DFT results

At the DFT-r2SCAN level, the (11-20) surface of Sr3Sc(BO3)3 (R-3) shows a surface energy of 0.98 J/m².

According to DFT-HSE06, Mg2Te3Zn (#9) (temperature: 300) has a lattice thermal conductivity along c at 300 K by the Boltzmann equation in HSE06 of 11.11 W/(m K).